First-principles data

PBEsol run on cubic Sn5Ge3 (P-43m) finished: E_form = 0.04 eV atom⁻¹
PBE run on trigonal Zn2SSe (P3m1) finished: E_form = -0.75 eV atom⁻¹
PBE+U run on orthorhombic Li2CuFeF7 (Imma) finished: E_form = -2.55 eV atom⁻¹
rev-vdW-DF2 run on rhombohedral SbB2N3 (R-3c) finished: E_form = -0.26 eV atom⁻¹
WC run on monoclinic Cs2Rb2NCl (Pm) (remark: doubtful: it includes the strain energy of another functional's geometry) finished: E_form = -0.32 eV atom⁻¹
PBE run on tetragonal HfZr3O8 (P-42m) finished: E_form = -3.45 eV atom⁻¹
SevenNet-l3i5 (machine-learned potential) run on WSnSe4 (P-6m2) (remark: doubtful: it includes the strain energy of another functional's geometry) finished: E_form = -0.26 eV atom⁻¹
SevenNet-0 (machine-learned potential) run on rhombohedral AlB4N5 (R3m) finished: E_form = -1.04 eV atom⁻¹
PBE run on cubic PbSi (F-43m) finished: E_form = 0.45 eV atom⁻¹
SevenNet-l3i5 (machine-learned potential) run on Ti2N2O (I4/mmm) finished: E_form = -1.96 eV atom⁻¹
LDA run on hexagonal germanium(II) telluride (P63/mmc) finished: E_form = 0.01 eV atom⁻¹ [experimental value: GeTe (R3m): formation enthalpy = -33.5 kJ/mol]
PBE run on orthorhombic In4AlSbAs6 (C222) finished: E_form = -0.16 eV atom⁻¹